DFT results

According to LAK, Yb2O2S (ytterbium oxysulfide) (P-3m1) (pressurized to 3 GPa) (remark: 4f levels left out) has a hole mass (harmonic mean over directions) of 0.996 m_e.
According to rVV10, C6H17BiN2O5 (P-1) has an energy of formation of -0.4 eV/atom.
At the HSE12s level, AgIr6Rh (P4/mmm) shows a bulk modulus of 332 GPa.
At the PET-OMAD-S (machine-learned potential) level, WMg6 (Fm-3m) shows an energy of formation of 0.4 eV/atom.
According to r²SCAN, CuPdPt2Sc4 (R-3m) has a density of states within about 0.2 eV of the Fermi level of 0.573 states/eV per atom.
At the HSE level, Ag2As6SiSn3 (P1) shows an energy of formation of 0.0 eV/atom.
According to GGA-PBEsol, Mn2Co21B6 (Fm-3m) (at 6 GPa) has a density of states within about 0.4 eV of the Fermi level of 1.216 states/eV per atom, a spin polarisation near the Fermi level of -14.82 % and a largest spin moment on one atom of 2.155 μB.
Experiment gives S (orthorhombic, Fddd) at ambient pressure a band gap of 2.6 eV. According to HSEsol, S (sulfur) (Cmcm) (pressurized to 3 GPa) has a computed band gap of 1.5 eV.
According to GGA-PBEsol, Ag2Cu2Rh3 (I4/mmm) has a net moment of 0.0 μB/atom.
According to PBEsol+DMFT, Al4Mn2NiPd (Pmmm) (+4.5% (001) biaxial strain) has a largest lasting moment of a d shell in the paramagnet of 2.466 μB and a largest instantaneous moment of a d shell of 2.907 μB.
At the HSEsol level, D022 ZrAl3 (I4/mmm) shows a density of states within about 0.2 eV of the Fermi level of 0.252 states/eV per atom and a mean Fermi velocity of 8.123 10⁵ m/s.
At the rev-vdW-DF2 level, Cl (chlorine) (I4/mmm) shows a computed band gap of 0.0 eV.